- MoCl5/α-Al2O3(0001) adsorption system, bare surface, molecular adsorption, coverage 0.73 nm⁻²: r²SCAN+rVV10 (remark: partly dissociated, with a bond stretched by over 18%; at best metastable, as a reacted form is lower in r2SCAN+rVV10; a bond of the surface opens) shortest bond from adsorbate Cl to surface Al 2.21 Å, shortest bond from adsorbate Mo to surface O 1.77 Å, largest adsorption-induced change in Mo-Cl bond length 0.418 Å
- Ni(tmeda)(C2H5)Cl adsorbed on Al/Ni-terminated NiAl(110), tmeda: tetramethylethylenediamine: rev-vdW-DF2 shortest Cl–Al bond length between adsorbate and surface 2.46 Å, internal Ni-C bond length of the adsorbate 1.93 Å, maximum C-C bond length within the adsorbate 1.52 Å, max. Ni-N bond length (adsorbate) 2.10 Å, max. C-N bond length (adsorbate) 1.50 Å, internal Ni-Cl bond length of the adsorbate 2.19 Å